First-principles data

Q: What does LAK on r2SCAN geometries give for an H atom (of a hydroxyl; nearest O at 0.970 and 2.24 Å; its O has In at 2.17 Å (which has 5 O), In at 2.33 Å (6 O), In at 2.34 Å (5 O)) at interstitial H (charge +1; as a hydroxyl; nearest metals In at 2.5 Å, In at 2.5 Å, In at 2.6 Å, In at 2.7 Å and In at 3.5 Å) in amorphous In-Zn-O with In:Zn = 1:2 (remark: such values missed their lab check, which had only other elements; a learned potential made the glass; includes a lasting rearrangement of the glass)?
A: The nuclear quadrupole coupling constant C_Q of ²H is 0.286 MHz and the asymmetry η_Q of the quadrupole coupling tensor is 0.01.

Task: estimate the rev-vdW-DF2//r2SCAN+rVV10 result for the reaction Zr* + 4 F* + 2 CH3SH(g) → Zr vacancy + ZrF2(SCH3)2(g) + 2 HF(g) at a top Zr atom (originally bonded to 6 F; already out on the surface, 6.4 Å from its lattice site) on fluorine-terminated m-ZrO₂(1̄11) with a F surface density of 18.0 nm⁻² (1.33 nm² cell of a rebuilt version of the surface) (remark: r2SCAN+rVV10 missed its lab check on which materials etch; the surface has many rebuilt forms, and lower ones may exist; the surface is metastable, as it has a lower form).
Answer: overall reaction energy per atom removed 3.88 eV

Q: What does r2SCAN give for an interstitial argon atom in InP (lowest-energy state along the hop path) (remark: a rival form or path lies close; this method missed its lab check)?
A: The one third of the trace of the isotropic elastic dipole tensor, Tr(P)/3, in the 0 charge state (positive if the defect expands the lattice) is 11.0 eV.

Q: What does r2SCAN+rVV10 give for the band of the O-H stretch of hydrogen-bonded OH bonded to Hf (one mode per cell) at the reacting site after the step O-Hf(C5H5)(NMe2)(OH)* + H2O → O-Hf(C5H5)(OH)2* + HNMe2 (earlier: HfCp(NMe2)3 binds at O-H and loses NMe2 as HNMe2, then H2O replaces the grafted group's NMe2 with OH, releasing HNMe2) on alpha-cristobalite SiO₂ (101) surface carrying 4.9 × 10¹⁴ single silanols/cm² (1.6 nm² per periodic cell) (remark: such values missed their lab check in r2SCAN+rVV10; the product may have lower forms)?
A: The harmonic normal-mode frequency is 3669 cm⁻¹ and the ν̃_harm with H replaced by ²H is 2675 cm⁻¹.

Q: What does DD-r2SCAN give for bismuth on the aluminum site in rhombohedral LaAlO₃ (spin state with total moment 1 μB for defect charge +1 and 0 μB for defect charge 0) (remark: one charge is never the lowest (negative U); such values missed their lab check)?
A: The PL FWHM (0 K, electron capture, initial charge +1) is 0.45 eV and the emission linewidth at 0 K for hole capture by the 0 charge state is 0.50 eV.

Q: What does binary-encounter-Bethe (BEB) theory on G0W0 levels//ωB97X-D3(BJ) give for gaseous MoH2F3 (name: trifluorodihydridomolybdenum) (remark: not checked against measurements)?
A: The Maxwellian electron-impact ionization rate coefficient at T_e = 2 eV is 1e-16 m³/s, the Maxwellian electron-impact ionization rate coefficient at T_e = 3 eV is 9.7e-16 m³/s, the Maxwellian electron-impact ionization rate coefficient at T_e = 5 eV is 7.7e-15 m³/s and the Maxwellian electron-impact ionization rate coefficient at T_e = 10 eV is 4.8e-14 m³/s.

Task: estimate the PBEsol ΔSCF on r2SCAN geometries result for zirconium on the lanthanum site paired with an oxygen interstitial in A-La₂O₃ (charge -1, atom: O with 1 Zr at 1.94 Å, 1 O at 2.42 Å and 3 La at 2.53 Å, part of the defect) (remark: such values missed their lab check).
Answer: O 1s binding energy minus its site-averaged value in the defect-free lattice -0.39 eV

Q: What does optB88-vdW on rev-vdW-DF2 geometries give for an ordered monolayer of the thiol C8H18S (R-SH → RS* + ½ H2, R = octyl) on clean β-Mo₂N-structure W₂N(001), tetragonal phase (5.46 × 10¹⁴ molecules/cm², 1 per cell) (remark: not checked against measurements; the uncoated surface has a lower, rebuilt form)?
A: The per-molecule reaction energy ΔE_r (from the uncoated surface and gaseous reactant, ΔE_r < 0 favorable) is -3.11 eV.

Task: estimate the r2SCAN result for an O atom (bonded to 3 Ga at 1.91 to 1.95 Å) in amorphous In-Ga-O with In:Ga = 1:5 (defect-free, melt-quenched sample 8) (remark: such values missed their lab check; a learned potential made the glass).
Answer: ¹⁷O quadrupole coupling constant (C_Q) 6.04 MHz and asymmetry η_Q of the quadrupole coupling tensor 0.49

Task: estimate the r2SCAN+rVV10//rev-vdW-DF2 result for SiF₃* dissociation to SiF₂* and F* on Mo/Si-terminated t-MoSi₂(110) (remark: the same calculation in rev-vdW-DF2 missed its lab check).
Answer: forward barrier E_a,fwd, referenced to the adsorbed reactant 0.80 eV

Q: What does r2SCAN give for Si:Cd (Fd-3m, [Cd] = 7.7×10²⁰ cm⁻³, 1.56% of Si sites) (regular array of uncharged dopant atoms, r2SCAN-optimized cell of the undoped host, site point group -43m) (remark: not checked against measurements)?
A: The mean bond distance between the cadmium atom and its first neighbours is 2.513 Å, the Cd off-center displacement is 0.00 Å, the mag. moment/dopant is 0.54 μ_B and the average nearest-neighbor distance of the replaced atom in the undoped crystal is 2.357 Å.

Q: What does LAK with a full core hole on r2SCAN geometries give for an O atom (neighbours Ga at 1.91 Å (which has 5 O), In at 2.10 Å (6 O), In at 2.18 Å (6 O), In at 2.20 Å (6 O)) in a-InGaZnO (In:Ga:Zn = 3:2:1) (sample 5, generated by quenching, no defect introduced, smeared by 1 eV, energy axis anchored to the peak position measured for ZnO) (remark: not checked against measurements; a learned potential made the glass)?
A: The O K-edge absorption cross section at the 1st of 3 peaks is 1.06 Mb, the O K-edge absorption cross section at the 2nd of 3 peaks is 0.85 Mb and the peak absorption cross section σ_peak at the oxygen K edge (3rd peak out of 3) is 0.68 Mb.

Q: What does CCSD(T)//ωB97X-D3(BJ) give for the capture of a free electron by vapor-phase TiF₄(AsH₃) with dissociation to TiF₄⁻ + AsH₃ (remark: not checked against measurements; some of this molecule's thresholds have a large triples correction)?
A: The thermochemical threshold at 0 K is -1.52 eV.

Task: estimate the PBEsol result for Ni₂Al₃ in P3̄m1 (D5₁₃, tension along [101̄0] with the transverse and shear stresses relaxed to zero) (remark: the same calculation in r2SCAN missed its lab check).
Answer: ideal tensile strength (first maximum of the true stress) 18.5 GPa

Task: estimate the ωB97X-D3(BJ) result for the vapor-phase ligand metathesis of GaF₃ with Al(C₂H₅)₃ giving Ga(C₂H₅)F₂ and Al(C₂H₅)₂F.
Answer: ΔS of reaction at 1 bar and 298 K 21.6 J/(mol K)

Task: estimate the r2SCAN result for an O atom (bonded to 1 Ga and 2 Zn; 3.48 Å from the defect) (the higher in shift of 2 such) at interstitial H (charge -1; as a hydroxyl; nearest metals Zn at 2.3 Å, Ga at 2.4 Å, Ga at 2.5 Å, Ga at 2.7 Å and Ga at 2.8 Å) in amorphous Ga-Zn-O with Ga:Zn = 2:1 (remark: not checked against measurements; a learned potential made the glass; metals trap two of the electrons; includes a lasting rearrangement of the glass; without the cell's charged background, about 0.2 eV higher per unit of positive charge; with the core hole its sign may differ).
Answer: initial-state O 1s core-level binding energy shift relative to the O average in the defect-free film 0.11 eV and ΔE_B(O 1s, initial state) with respect to the same site in the defect-free cell 0.05 eV